First-principles data

Crystal  Space group  Functional  Formation energy per Li atom by the RPA [eV]
LiCu₅Si₂  No. 25  derived from the RPA on formation and cohesion (on PBEsol's orbitals)  -0.89